DFT results

crystal; symmetry; case; method; remark; result
α-quartz SiO₂; P3₂21; pair made of a vacant oxygen site and an arsenic atom occupying a silicon lattice site, net spin moment: 1 μB for charge +2, 0 μB for charge +1, metastable defect configuration for charge +2; HSE06; "from an extrapolated curve; such barriers missed their lab check, and real ones can be far lower"; Marcus capture barrier (hole capture at charge +1) 0.16 eV
4H-SiC; -; beryllium atom occupying a carbon lattice site, k configuration on the C sublattice, M(q = +4) = 0 μ_B, M(q = +3) = 1 μ_B; HISS; "it has rearranged away from the named sites; an unsure charge correction; such barriers missed their lab check, and real ones can be far lower"; "Marcus capture barrier (electron capture at charge +4) 1.95 eV; classical capture barrier from the configuration-coordinate curves (hole capture at charge +3) 0.13 eV; Marcus capture barrier (hole capture at charge +3) 0.12 eV"
α-GaN; -; interstitial rhodium atom, net magnetization 0 μB (q = +3), 1 μB (q = +2); DD-r2SCAN; such barriers missed their lab check, and real ones can be far lower; "Marcus capture barrier (electron capture at charge +3) 0.93 eV; classical capture barrier from the configuration-coordinate curves (hole capture at charge +2) 0.03 eV; Marcus capture barrier (hole capture at charge +2) 0.02 eV"
β-Si₃N₄; P6₃/m; interstitial carbon atom, net spin moment: 1 μB for charge +1, 2 μB for charge 0, metastable defect configuration for charge +1; r²SCAN; "a lower electronic state was found; the carrier changes its orbital on the way; one vibration describes it poorly; from an extrapolated curve; such barriers missed their lab check, and real ones can be far lower"; "Marcus capture barrier (electron capture at charge +1) 0.70 eV; classical capture barrier from the configuration-coordinate curves (hole capture at charge 0) 0.55 eV; Marcus capture barrier (hole capture at charge 0) 0.36 eV"
beta-Ga2O3; C2/m; N on O's site, on the O site with 3 Ga neighbours at a mean 1.91 Å, net spin 1 μB at charge +2 and 0 μB at charge +1, in a metastable form at charge +1; HSE06; "the host also self-traps holes; such barriers missed their lab check, and real ones can be far lower"; Marcus capture barrier (hole capture at charge +1) 0.02 eV
InGaZnO₄; P2/m; interstitial fluorine atom, cation-ordered structure, total magnetic moment 1 μB for q = 0 and 0 μB for q = -1; HISS; "one vibration describes it poorly; from an extrapolated curve; such barriers missed their lab check, and real ones can be far lower"; "Marcus capture barrier (electron capture at charge 0) 0.09 eV; classical capture barrier from the configuration-coordinate curves (hole capture at charge -1) 0.00 eV; Marcus capture barrier (hole capture at charge -1) 0.02 eV"
diamond cubic Si; Fd-3m; interstitial Nb, net spin 3 μB at charge +2 and 2 μB at charge +1; r²SCAN; such barriers missed their lab check, and real ones can be far lower; "Marcus capture barrier (electron capture at charge +2) 1.92 eV; classical capture barrier from the configuration-coordinate curves (hole capture at charge +1) 0.02 eV; Marcus capture barrier (hole capture at charge +1) 0.01 eV"
monoclinic HfO2; P21/c; Mo on Hf's site, net spin 1 μB at charge +1 and 2 μB at charge 0; DD-r2SCAN; "the host also self-traps holes; such barriers missed their lab check, and real ones can be far lower"; Marcus capture barrier (hole capture at charge 0) 0.79 eV
bixbyite In₂O₃; Ia3̄; sulfur atom occupying an oxygen lattice site, net spin moment: 0 μB for charge +4, 1 μB for charge +3, metastable defect configuration for charge +4; HISS; "the same atoms are lower as another defect; a lower electronic state was found; one charge is never the lowest (negative U); one vibration describes it poorly; the host also self-traps holes; from an extrapolated curve; such barriers missed their lab check, and real ones can be far lower"; Marcus capture barrier (hole capture at charge +3) 0.28 eV
diamond-cubic Ge; Fd-3m; N on Ge's site, net spin 1 μB at charge 0 and 0 μB at charge -1, in a metastable form at charge 0; HISS; such barriers missed their lab check, and real ones can be far lower; "Marcus capture barrier (electron capture at charge 0) 0.01 eV; Marcus capture barrier (hole capture at charge -1) 0.03 eV"